Within r2SCAN + Landauer transport, the D022 Al3Ti(112) / 7 atomic planes of N-terminated rock-salt TiN(111) / D022 Al3Ti(112) junction (listed from the bottom up, matched at 3:10:3 surface cells, strained by up to 2.9%, each crystal's close-packed rows turned from the last one's by 28° then 28°, the two leads aligned) (remark: this method missed its lab check on sharp joins of pure metals; an idealized interface; it has moments that may be an artifact; a lower structure may exist) is found to have a Sharvin-corrected specific resistance of 6.63 fΩ m², a mean electron reflection probability of 77.4 % and a G/A (Landauer) of 0.1168 ×10¹⁵ S/m².
a 4-atom Nb cluster on bare Si(100), with buckled dimers (p(2×2)) (lowest form found, unreacted with the surface) was studied in HSE06+D3(BJ)//r2SCAN+rVV10 (remark: the same calculation in r2SCAN+rVV10 missed its lab check; an atom lies within the surface; rests on an intact structure that is metastable against reacting with the surface; the flat form isn't level), where its E_2 + E_2 − E$_N$ (adsorbed clusters, N the total number of atoms) equals 2.09 eV.
an As vacancy near the pseudomorphic Al$_{0.25}$Ga$_{0.75}$As/GaAs(001) interface (2.1 Å into the Al0.25Ga0.75As from interface 1, at a site bonded to 1 Al + 3 Ga) was studied in HISS (remark: one site in one model; shallow levels aren't counted), where its stable defect charge at E$_F$ − E$_V$ = 0, with E$_V$ that of GaAs equals 3 e and its favored charge state under n-type-limit conditions, E$_F$ = E$_C$ of GaAs equals -3 e.
Within PBEsol ΔSCF on HSE06 geometries, a Ga atom (bonded to 1 H at 1.80 Å and 4 N at 1.98 to 2.03 Å; bonded to the added H; 4.0 Å into the GaN from the interface at the N face (000-1) of GaN) at interstitial H (charge -1; 4.7 Å into the GaN from the interface at the N face (000-1) of GaN) in a stack of Si$_3$N$_4$ on polar-face GaN (remark: atoms' shifts narrowly missed their lab check; one small model of the interface) is found to have a Ga 2p binding energy shift referenced to the average in the interior of defect-free GaN of -0.59 eV, an initial-state contribution to the Ga 2p core-level shift relative to the mean line position inside defect-free GaN of -0.56 eV and a screening contribution to the Ga 2p core-level shift, referenced to the average inside the GaN without the defect of -0.03 eV.
Within ωB97M-V/C-PCM//B3LYP-D4, H$_2$F$_3$⁻ attack on cluster-modeled low-k organosilicate (Si(CH$_3$)$_2$(OH)-OSi(OH)$_3$) in water with Si-O bond rupture (3 further explicit waters, etchant at 1 mol/L, associative path) (remark: this method missed its lab check; the change with temperature is unreliable) is found to have a common logarithm of the transition-state theory (TST) rate per bond per second in 1 molar etchant at 80 °C of 1.1.
Within DFT (r2SCAN), the Sr$_\text{Hf}$-W$_\text{Hf}$ complex in monoclinic HfO$_2$ (in its lowest form at each charge) (remark: not checked against measurements) is found to have a relaxation volume at charge -2, Fermi level at the top of the valence band of 13.5 Å³ and a relaxation volume in charge state -2 with the Fermi level at the conduction band minimum of 11.8 Å³.
cubic beryllium telluride BeTe in F$\bar{4}$3m (in tension along [110], other stresses relaxed) was studied in DFT (r2SCAN), where its interatomic distance of the most elongated Be-Te neighbor pair at 0% strain in tension equals 2.452 Å, its interatomic distance of the most elongated Be-Te neighbor pair at 1% strain in tension equals 2.462 Å, its interatomic distance of the most elongated Be-Te neighbor pair at 2.5% strain in tension equals 2.477 Å, its interatomic distance of the most elongated Be-Te neighbor pair at 5% strain in tension equals 2.503 Å, its interatomic distance of the most elongated Be-Te neighbor pair at 7.5% strain in tension equals 2.532 Å and its interatomic distance of the most elongated Be-Te neighbor pair at 10% strain in tension equals 2.562 Å.
Within r2SCAN+rVV10, the reaction N-Zr(C5H5)(NH2)(NMe2)* + NH3 → N-Zr(C5H5)(NH2)2* + HNMe2 (co-reactant's ligand exchange; following N-H* + ZrCp(NMe2)3 → N-Zr(C5H5)(NMe2)2* + HNMe2 and then N-Zr(C5H5)(NMe2)2* + NH3 → N-Zr(C5H5)(NH2)(NMe2)* + HNMe2; the grafted Zr is bonded to one NH of the surface) on β-Si3N4(0001) with 6.0 NH2 and 6.0 NH per nm² (1.50 nm² cell) (remark: not checked against measurements) is found to have an adsorption energy prior to reaction (negative values indicate binding) of -0.41 eV, a net energy change from isolated reactants to isolated products of 0.34 eV, a reaction energy ΔE at the best site sampled, with reactants and products at infinite separation of 0.19 eV, a ΔE$_{rxn}$ from separated reactants to products still adsorbed on the surface of 0.07 eV and a volatile by-product desorption energy of 0.27 eV.
the Fe_2 cluster supported on bare rutile TiO$_2$(110) (lowest flat-lying form) was studied in r2SCAN+rVV10 (remark: depends on the slab's thickness), where its shortest intracluster Fe–Fe distance equals 2.76 Å, its nearest-neighbour distance to surface O equals 1.98 Å, its Σq_Bader over the cluster atoms equals 1.25 e, its sum of the Hirshfeld spin moments of the cluster atoms equals 6.8 μB and its E$_{adh}$, frozen free-cluster reference (positive = bound) equals 4.84 eV.
The etch reaction CuCl2(s) + PEt3(g) → CuCl2(PEt3)(g) of crystalline CuCl$_2$ in C2/m was studied in r2SCAN+rVV10, where its overall energy of reaction per atom etched equals -0.09 eV.
Within RPBE//r2SCAN+rVV10, the reaction Ge-O-H* + LaCp3 → Ge-O-La(C5H5)2* + CpH (next cycle's ligand exchange; following O-H* + GeCl4 → O-GeCl3* + HCl and then O-GeCl3* + H2O → O-GeCl2(OH)* + HCl and then O-GeCl2(OH)* + H2O → O-GeCl(OH)2* + HCl and then O-GeCl(OH)2* + H2O → O-Ge(OH)3* + HCl; the grafted Ge is bonded to one O of the surface) on hydroxylated α-cristobalite SiO$_2$(101) (single silanols, 4.9 OH/nm²) (1.63 nm² cell) (remark: r2SCAN+rVV10 missed its lab check on barriers) is found to have a barrier height ΔE‡ referenced to the adsorbed reactant state of 0.56 eV, a barrier height measured from the separated reactants of 0.65 eV, a reverse activation energy relative to the adsorbed products of 0.52 eV and a maximum rise in energy from any state to a later one on the full reaction and desorption profile of 0.65 eV.
interstitially incorporated Sb in amorphous W$_{50}$Si$_{20}$N$_{30}$ (relaxed from the largest voids, mean over sites) was studied in PBEsol on r2SCAN geometries (remark: not checked against measurements; a learned potential made the glass; an estimate, as the glass settled further at some sites), where its heat of solution relative to bulk Sb equals 1.04 eV.
an interstitial C defect in the near-interface region of a SiO$_2$/4H-SiC(1$\bar{1}$00) stack (0.9 Å into the 4H-SiC from interface 1, bonded to 3 C at charge +2, bonded to 3 C + 1 Si at charge -2) was studied in HISS (remark: one site in one model; one charge is only metastable; includes a wider rearrangement of the stack; the defect moves or rebonds away from this site; the same calculation in HSE06 missed its lab check), where its -1/-2 CTL referenced to the 4H-SiC VBM equals 3.88 eV.
Within DFT (r2SCAN), a Zn atom (neighbours O at 1.95, 1.97, 2.01 and 2.02 Å; nearest metal Zn at 3.01 Å; 2.14 Å from the defect) at an O vacancy (charge +2; the missing O was bonded to 1 In and 2 Zn; nearest metals Zn at 2.0 Å, Zn at 2.1 Å, In at 2.3 Å, Zn at 3.2 Å and In at 3.6 Å) in a-InZnO (In:Zn = 5:1) (remark: such values missed their lab check; a learned potential made the glass) is found to have a QCC C_Q for Zn-67 of 33.4 MHz and a quadrupole asymmetry parameter η of 0.45.
Within harmonic transition-state theory on RPBE//rev-vdW-DF2, RuCl₂(CO)₃* → RuCl(CO)₃* + Cl* over Al-terminated RuAl(100) in the presence of 3.7 C₂H₅ per nm² (surface cell area 1.07 nm²) (remark: the layer rearranges into a higher form than its reference, and a lower one may exist; may be too fast, as any rise to the separated fragments isn't counted) is found to have a log10 of the forward rate constant in s⁻¹ at 200 °C of 6.6, a log10 of the forward rate constant in s⁻¹ at 300 °C of 7.7, a log10 of the forward rate constant in s⁻¹ at 400 °C of 8.4 and a decadic logarithm of the reactive sticking coefficient at 300 °C in the absence of blocking by the layer of -1.0.
The Ca$_\text{Al}$-Si$_\text{Al}$ complex in α-Al$_2$O$_3$ in R$\bar{3}$c (charge +1, spin 1/2, about C1 symmetry, nucleus: O with 4 Al at 1.87 to 2.18 Å and 1 O at 2.12 Å, with the most spin) was studied in r2SCAN on HSE06 geometries, where its C$_Q$(¹⁷O) equals -7.43 MHz and its net spin within the atom's Voronoi cell equals 0.451 electrons.
Within r2SCAN+rVV10, a short-circuited Mo(110)/Hf$_{0.5}$Zr$_{0.5}$O$_2$(001)/Mo(110) capacitor with a polar Pca2_1 film (8 cation planes thick, ordered alloy, bcc Mo strained to fit the film, abrupt single-domain model, polarization counted from cubic fluorite, with Ru in place of the metal of the electrode's first plane at its top interface, polarized away from the top interface, at the interface that the polarization points away from) (remark: not checked against measurements) is found to have a N$_{contacts}$/A for O(film)–Ru(electrode) of 13.9 per nm², a d$_{min}$(O_film–Ru_electrode) of 1.97 Å, an average O(film)–Ru(electrode) contact distance of 2.09 Å, a N$_{contacts}$/A for Zr(film)–Ru(electrode) of 10.1 per nm², a d$_{min}$(Zr_film–Ru_electrode) of 2.88 Å and an average Zr(film)–Ru(electrode) contact distance of 3.26 Å.
Within DD-r2SCAN, the Be$_\text{Ga}$-Ca$_\text{Ga}$ complex in alpha-GaN (net spin 0 μB at charge 0 and 1 μB at charge -1) (remark: one vibration describes it poorly; such values missed their lab check) is found to have an effective phonon energy ħΩ in charge state 0, along the 0/-1 configuration coordinate of 53 meV and an effective phonon energy ħΩ in charge state -1, along the 0/-1 configuration coordinate of 57 meV.
Within binary-encounter-Bethe (BEB) theory on G0W0 levels//ωB97X-D3(BJ), gaseous Mo(C2H4)(CO) (name: carbonyl(ethylene)molybdenum) (remark: not checked against measurements; a ground state's spin is unsure) is found to have a total electron ionization (EI) cross-section maximum of 16.6 Å² and a position of the maximum in the electron ionisation cross-section of 68 eV.
The Sr$_\text{Zr}$-Va$_\text{O}$ complex in monoclinic ZrO$_2$ (charge -2, on the O site with 3 Zr at 2.05 to 2.16 Å) was studied in DFT (r2SCAN) (remark: the vacancy's electrons may be shared out unevenly), where its mean Bader charge on 2 O atoms at 3.1 Å from the defect centre equals -1.33 e, its mean Bader charge on 2 O atoms at 3.3 Å from the defect centre equals -1.36 e, its O Bader charge (one atom, 3.4 Å from the defect center) equals -1.35 e, its O Bader charge (one atom, 3.5 Å from the defect center) equals -1.39 e, its Zr Bader charge (one atom, 3.8 Å from the defect center) equals 2.65 e and its O Bader charge (one atom, 3.9 Å from the defect center) equals -1.37 e.
the gas-phase silylation WOF4 + SiHCl3 → WO(SiCl3)F3 + HF was studied in PBE0-D3(BJ)//ωB97X-D3(BJ) (ωB97X-V for some structures) (remark: not checked against measurements), where its ΔH‡(298 K) relative to separated reactants on the singlet surface equals 190.2 kJ mol⁻¹.
Within LAK on r2SCAN geometries, an H atom (neighbours Zn at 1.68 Å (which has 3 O), In at 2.10 Å (5 O); nearest O at 2.57 and 2.72 Å; H at 1.61 Å) at two interstitial H from a split H2 (charge 0; as one H on metal and a hydroxyl; the metals nearest to either H are Zn at 1.7 Å, In at 2.1 Å, Zn at 2.5 Å, Zn at 2.5 Å and In at 2.7 Å) in amorphous InGaZnO4 (cooled at 270 K/ps) (remark: such values missed their lab check, which had only other elements; a learned potential made the glass) is found to have a ²H quadrupole coupling constant C_Q of 0.052 MHz and a quadrupole asymmetry parameter η of 0.39.
Within r2SCAN with HSE06 band edges, the point defect Mo$_\text{i}$ in cubic ordered Ga$_{0.25}$Al$_{0.75}$P in P$\bar{4}$3m (an ordered alloy) (remark: a lower state may be missing; a further charge may be stable) is found to have a lowest stable charge state q of 0.00 e.
Within transition-state theory with Eckart tunneling on r2SCAN-D4//ωB97X-D3(BJ), the gas-phase abstraction MoO2(acac)2 + CH3 → MoO2(CH3C(O)CHC(CH2)O)(acac) + CH4 (acac: acetylacetonate) (remark: not checked against measurements) is found to have a log10 of the high-pressure-limit rate constant (cm³ molecule⁻¹ s⁻¹) at 100 °C of -15.5, a log10 of the high-pressure-limit rate constant (cm³ molecule⁻¹ s⁻¹) at 200 °C of -15.1, a log10 of the high-pressure-limit rate constant (cm³ molecule⁻¹ s⁻¹) at 300 °C of -14.8 and a log10 of the high-pressure-limit rate constant (cm³ molecule⁻¹ s⁻¹) at 400 °C of -14.6.
the reactant complex of the gas-phase ligand exchange Ni(acac)2 + SiH(CH3)3 → NiH(acac) + Si(CH3)3(OC(CH3)(CHC(CH3)(O))) (triplet; acac: acetylacetonate) was studied in ωB97X-D3(BJ) (remark: a ground state's spin is unsure), where its S − S(separated reactants) at 298 K and 1 bar equals -167.8 J/(mol K).
[Ti(C$_5$H$_7$O$_2$)(OH)$_3$(H$_2$O)](aq) + C$_5$H$_8$O$_2$ ⇌ [TiO(C$_5$H$_7$O$_2$)$_2$(H$_2$O)](aq) + 2 H$_2$O (ligand, in any protonation state: acetylacetonate) was studied in PBE0-D3(BJ)/SMD//B3LYP-D4 with 12 explicit outer waters (remark: not checked against measurements, and ωB97M-V/SMD's mean absolute error on binding constants is 2.5 log units), where its log_10 K (25 °C) equals 5.7.
The reaction Si-N + HBr → Si-Br + H-N of one molecule with one Si-N bond in Si-rich hydrogenated amorphous silicon nitride (a-SiN:H, 13 at.% H, Si$_{52}$N$_{56}$H$_{16}$ supercell) (at one 1.78 Å bond picked for a low transition state, with the attacked Si bonded to 3 N and 1 Si, and the leaving N to 3 Si at angles of 103° and 113° to the bond) was studied in r2SCAN+rVV10 (remark: this method missed its lab check on reaction energies; the glass is a bond-switching model; the attacked bond doesn't fully break), where its energy of reaction from the separated gas molecule and glass, negative when energetically favored equals -0.71 eV.
Within DFT (r2SCAN), a Zn atom (bonded to 4 O; 3.42 Å from the defect) at an O vacancy (charge 0; the missing O was bonded to 3 Ga; nearest metals Ga at 1.4 Å, Ga at 1.6 Å, Ga at 2.0 Å, Zn at 3.4 Å and Ga at 3.5 Å) in a-GaZnO (Ga:Zn = 2:1) (remark: not checked against measurements; a learned potential made the glass; with the core hole its sign may differ) is found to have a ΔE$_B$(Zn 1s, initial state) with respect to the pristine-film Zn average of 0.03 eV and a change in the atom's initial-state Zn 1s binding energy on introducing the defect of -0.14 eV.
Within HISS, an O vacancy with added 2 H near the interface of La-doped HfO2/SiO2 on Si(001) (0.2 Å into the amorphous HfO2 from interface 2, the first interface of SiO2 with HfO2) (remark: one site in one model; the passivant doesn't stay bonded at the defect; its depth differs with its charge; the same calculation in HSE06 missed its lab check) is found to have an ε(+4/+2) − E$_{VBM}$, Si of 0.49 eV.
Within LAK on r2SCAN geometries, an O atom (bonded to 1 In and 3 Ga at 1.84 to 2.25 Å) in a-InGaO (In:Ga = 1:5) (defect-free, quenched sample 4) (remark: such values missed their lab check; a learned potential made the glass) is found to have a ¹⁷O C_Q of 2.05 MHz.
an individual tantalum atom adsorbed on the (100) surface of copper under an equibiaxial compressive strain of 1.5% was studied in r2SCAN+rVV10 (remark: this method missed its lab check on metal adatoms; functionals disagree on its spin), where its energy change on adsorbing an isolated atom on the surface (negative if bound) equals -4.597 eV.
Within LAK on r2SCAN geometries, an O atom (bonded to 1 In and 3 Zn; 3.77 Å from the defect) at an O vacancy (charge +2; the missing O was bonded to 4 Zn; nearest metals Zn at 1.8 Å, Zn at 1.9 Å, Zn at 2.0 Å, Zn at 2.1 Å and Zn at 3.0 Å) in a-InZnO (In:Zn = 1:3) (remark: such values missed their lab check; a learned potential made the glass) is found to have a ¹⁷O C_Q of -2.48 MHz.